PW91 predicts that TiVCN (R3m) (lattice fixed to that of TiNbCN) has a density of states within about 0.2 eV of the Fermi level of 0.517 states/eV per atom and a mean Fermi velocity of 3.573 10⁵ m/s. DFT-PBEsol predicts that HfV3Si4 (Pmm2) (biaxially strained by +2% in the (100) plane) has a density of states within about 0.2 eV of the Fermi level of 0.654 states/eV per atom. DFT-PBE gives HfVC (P3m1) (lattice fixed to that of TaVC) a density of states within about 0.2 eV of the Fermi level of 1.016 states/eV per atom and a mean Fermi velocity of 2.504 10⁵ m/s. DFT-PBE gives a sheet of ZrSeTe (-3% biaxial strain in its plane) a density of states within about 0.2 eV of the Fermi level of 0.318 states/eV per atom, an energy relative to the unstrained cell of 15.75 meV/atom and a mean in-plane stress, positive in tension of -1.724 N/m. DFT-PBE gives AlCu (P-6m2) (-1% uniaxial deformation along [1-100]) a density of states within about 0.2 eV of the Fermi level of 0.244 states/eV per atom, a mean Fermi velocity of 8.290 10⁵ m/s, an energy relative to the unstrained cell of 0.658 meV/atom and a uniaxial stress, positive in tension of -1.052 GPa. DFT-PBE gives La3AlN (Pm-3m) (on the lattice of Er3AlN) a density of states within about 0.2 eV of the Fermi level of 0.457 states/eV per atom. optB86b-vdW predicts that Ti2MoN3 (P-3m1) (under an applied pressure of 5 GPa) has a density of states within about 0.2 eV of the Fermi level of 0.499 states/eV per atom. DFT-PBEsol gives KLaRu2O6 (I-42m) (biaxially strained by -0.75% in the (001) plane) a density of states within about 0.2 eV of the Fermi level of 0.596 states/eV per atom, a spin polarisation near the Fermi level of -13.54 %, a largest spin moment on one atom of 1.033 μB, an energy relative to the unstrained cell of 1.201 meV/atom and a mean in-plane stress, positive in tension of -2.212 GPa. DFT-PBE gives CoCuAl (P3m1) a density of states within about 0.2 eV of the Fermi level of 0.888 states/eV per atom, a mean Fermi velocity of 2.502 10⁵ m/s, a spin polarisation near the Fermi level of -53.93 % and a largest spin moment on one atom of 1.240 μB. RPBE predicts that ZrN (P63/mmc) has a density of states within about 0.2 eV of the Fermi level of 0.264 states/eV per atom. DFT (LDA) gives PtPbSeTe (P4/mmm) a density of states within about 0.2 eV of the Fermi level of 0.440 states/eV per atom. DFT (LDA) gives ordered Hf1.5Zr0.5N (Amm2) (under an applied pressure of 15 GPa) a density of states within about 0.2 eV of the Fermi level of 0.449 states/eV per atom.